Simulation summary

According to WC, a (100)-oriented film of CaPdAuGa2 (approximately 8 Å thick, indexed in the ordered unit cell, with Cd on the outermost Au sites) has a work function φ of 3.94 eV.

At the HSE06 hybrid DFT level, the (11-20) surface of Hf3RhS6 [R-3] (12.1 Å film) shows a work function φ of 4.94 eV.

According to HSE03, Hf5Zn(110) surface [P4/mmm, no. 123] (4.4 Å thick film) has a work function φ of 4.10 eV.

At the r2SCAN meta-GGA level, CsCuF3(100) surface [I4/mcm, no. 140] (9.7 Å thick film) shows a work function φ of 5.75 eV.

At the rMS-RPBEl level, VW2GeSi5(110) surface [I4mm, no. 107] (6.8 Å thick film) shows a work function φ of 4.14 eV.

At the HISS level, TiWB2(010) surface [Pmc21, no. 26] (13.4 Å thick film) shows a work function φ of 4.48 eV.

According to DFT-LDA, the (110) surface of FeCoNi3 [I4mm] (5.2 Å film) has a work function φ of 4.76 eV.

At the r2SCAN+SOC level, CaAuCuGe2(100) surface [I-4m2, no. 119] (4.2 Å thick film) shows a work function φ of 3.70 eV.

According to BEEF-vdW, FeB-type ZrGe(110) surface (3.4 Å thick film) has a work function φ of 3.90 eV.

According to r2SCAN+SOC, CaAg3In(100) surface [I4mm, no. 107] (6.2 Å thick film) has a work function φ of 3.39 eV.

According to r2SCAN+D3(BJ), GeC(11-20) surface [P-6m2, no. 187] (8.0 Å thick film) has a work function φ of 4.94 eV.

According to GGA-PBEsol, a (110)-oriented film of MgPdAuZn (≈13 Å thick, Au → Cu substitution at the outermost Au sites) has a work function φ of 4.28 eV.

According to HSE12s, LaYO2(11-20) surface [R-3m, no. 166] (13.4 Å thick film) has a work function φ of 2.29 eV.

At the GGA-PBEsol level, CaAuIn2(110) surface [Cmcm, no. 63] (8.4 Å thick film) shows a work function φ of 3.16 eV.

According to HSE06 hybrid DFT, YCo4Sn6(001) surface [I-42m, no. 121] (13.9 Å thick film) has a work function φ of 4.90 eV.

According to GGA-PBEsol, the (010) surface of TaPt2 [Immm] (9.8 Å film) has a work function φ of 4.87 eV.

According to GGA-PBEsol, Pd2ZnIn(110) surface [Fm-3m, no. 225] (8.9 Å thick film) has a work function φ of 4.74 eV.

At the BLYP level, ScHfCu(110) surface [I4mm, no. 107] (6.7 Å thick film) shows a work function φ of 2.44 eV.

At the r2SCAN meta-GGA level, Pt3Ag2(0001) surface [P-3m1, no. 164] (11.8 Å thick film) shows a work function φ of 5.90 eV.

According to GGA-PBEsol, NbWSi2C4(11-20) surface [P3m1, no. 156] (4.7 Å thick film) has a work function φ of 4.43 eV.

According to r2SCAN+D3(BJ), the (001) surface of Mg6Sn5Bi [Immm] (14.5 Å film) (remark: doubtful: the cells may differ in a second way, such as a distortion that only some of them made, so their differences needn't come from the stated change) has a work function φ of 3.81 eV.

According to DFT-LDA, Ca2Ir2InSn3(010) surface [Cm, no. 8] (4.3 Å thick film) has a work function φ of 3.59 eV.

At the r2SCAN+SOC level, Ir3Si2(11-20) surface [P-3m1, no. 164] (6.0 Å thick film) shows a work function φ of 5.08 eV.

At the r2SCAN meta-GGA level, the (100) surface of Ti4CrGa3 [I4/mmm] (8.5 Å film) shows a work function φ of 4.54 eV.

According to r2SCAN meta-GGA, a (010) film of TiRh2 (about 8 Å thick, with Ir for the outermost Rh) has a work function φ of 4.69 eV.

According to r2SCAN meta-GGA, the (110) surface of TaAuAg [P4/nmm] (6.0 Å film) has a work function φ of 4.50 eV.

At the GGA-PBEsol level, UAs(001) surface [Fm-3m, no. 225] (11.4 Å thick film) shows a work function φ of 3.79 eV.

At the HSE06 hybrid DFT level, LaRhSn2(100) surface [Cmcm, no. 63] (4.5 Å thick film) shows a work function φ of 3.44 eV.

According to r2SCAN meta-GGA, CoAuIn3(11-20) surface [P3m1, no. 156] (6.7 Å thick film) has a work function φ of 4.38 eV.

According to vdW-DF3-opt1, the (11-20) surface of Ta2NbCN2 [P3m1] (8.9 Å film) has a work function φ of 4.55 eV.

At the GGA-PBEsol level, BaAs3(010) surface [P21/c, no. 14] (15.7 Å thick film) shows a work function φ of 3.90 eV.

According to r2SCAN+D3(BJ), Ba2Pt2Al(11-20) surface [R-3m, no. 166] (8.7 Å thick film) has a work function φ of 2.41 eV.